CdZn3S4 (space group P-43m) / WC (remark: doubtful: it includes the strain energy of another functional's geometry) / mixing energy relative to ZnS and CdS in the F-43m structure: 14.91 meV atom⁻¹